The (310) surface of cubic Ru₄Sr₃Ge₄ in I4̄3m, no. 217 was studied in r2SCAN, where its γ_surf equals 1.35 J m⁻².